First-principles data

GGA-PBEsol gives the Ti-Cu compound Ti$_{3}$Cu$_{4}$ in I4/mmm (-1% uniaxial strain along [001]) (remark: without LO-TO splitting) a highest optical phonon frequency at Γ of 324 cm^-1. r²SCAN predicts that CuInSnTe$_{3}$Se in P1 (remark: without LO-TO splitting) has a highest optical phonon frequency at Γ of 203 cm^-1. HSE predicts that gold germanide (Au$_{3}$Ge) in Pm$\bar{3}$m (remark: without LO-TO splitting) has a highest optical phonon frequency at Γ of 121 cm^-1. PET-MAD-S 1.6 (machine-learned potential) predicts that the Sr-Al-Pt-Sn compound SrAlPt$_{2}$Sn in I$\bar{4}$m2 (remark: without LO-TO splitting) has a highest optical phonon frequency at Γ of 251 cm^-1. GGA-PBEsol gives magnesium mercury selenide (MgHgSe$_{2}$) in I$\bar{4}$2d (-1% uniaxial strain along [001]) (remark: without LO-TO splitting) a highest optical phonon frequency at Γ of 283 cm^-1. GGA-PBEsol gives cobalt iridium silicide (CoIr$_{2}$Si$_{6}$) in P$\bar{3}$m1 (remark: without LO-TO splitting) a highest optical phonon frequency at Γ of 365 cm^-1. PET-MAD-S 1.6 (machine-learned potential) gives Cd$_{2}$HgSTe$_{2}$ in Imm2 (remark: without LO-TO splitting) a highest optical phonon frequency at Γ of 226 cm^-1. GGA-PBEsol gives C15 TiCo2 in Fd-3m (+3% biaxial strain in the (110) plane) (remark: without LO-TO splitting) a highest optical phonon frequency at Γ of 372 cm^-1.